Calculated properties

At the DFT (r2SCAN) level, Tl2PbPu3O12 (C2) shows a formation energy per atom of -2.1 eV per atom. According to r2SCAN+rVV10, UI₄Br (P1̄) has a formation energy per atom of -1.0 eV per atom. According to DFT (r2SCAN), NaCuUSe₄ (P2₁/m) has a formation energy per atom of -1.0 eV per atom. According to r2SCAN+rVV10, Sn6SbAs2Te3 (C2/m) has a formation energy per atom of -0.1 eV per atom. At the DFT (r2SCAN) level, WMn₂B₄ (Immm) shows a formation energy per atom of -0.4 eV per atom. According to DFT (r2SCAN), ScCuSi (P2₁/m) has a formation energy per atom of -0.7 eV per atom. According to DFT (r2SCAN), Ca4Mn3RuSi4 (P-4m2) has a formation energy per atom of -0.5 eV per atom. At the r2SCAN+rVV10 level, Ba3MnAmS6 (R-3c) shows a formation energy per atom of -2.1 eV per atom. According to DFT (r2SCAN), Nb₅Rh₄Cu (P4/mmm) has a formation energy per atom of -0.3 eV per atom. At the DFT (r2SCAN) level, Ba2Cu3AmO6 (P4/mmm) shows a formation energy per atom of -2.0 eV per atom. According to r2SCAN+rVV10, Sr₅P₄ (Cmce) has a formation energy per atom of -1.3 eV per atom. At the DFT (r2SCAN) level, K₂EuNb₆F₁₈ (R3̄) shows a formation energy per atom of -3.1 eV per atom. According to DFT (r2SCAN), ScCrRh₄Al₂ (P4/mmm) has a formation energy per atom of -0.9 eV per atom. According to DFT (r2SCAN), Ti3MoCo2 (P4/mmm) has a formation energy per atom of -0.3 eV per atom. According to DFT (r2SCAN), Ni₆As (P4/mmm) has a formation energy per atom of 0.0 eV per atom. At the DFT (r2SCAN) level, NaCuSe₃ (C2/c) shows a formation energy per atom of -0.4 eV per atom. At the DFT (r2SCAN) level, HoCd2 (P6/mmm) shows a formation energy per atom of -0.4 eV per atom. At the DFT (r2SCAN) level, Cu₆InSn (P6̄m2) shows a formation energy per atom of 0.0 eV per atom. According to DFT (r2SCAN), Y₃ScIr₄ (P4/mmm) has a formation energy per atom of -0.9 eV per atom. At the DFT (r2SCAN) level, Y₆TcO₁₂ (R3̄) shows a formation energy per atom of -3.4 eV per atom. According to r2SCAN+rVV10, La2RhSi (R3m) has a formation energy per atom of -0.8 eV per atom. At the r2SCAN+U level, Sr₃Co₂O₇ (I4/mmm) shows a formation energy per atom of -2.1 eV per atom. At the r2SCAN+rVV10 level, NbI₃BrCl (P1̄) shows a formation energy per atom of -0.8 eV per atom. According to r2SCAN+rVV10, NaPb₂BiSe₄ (P2/m) has a formation energy per atom of -0.7 eV per atom.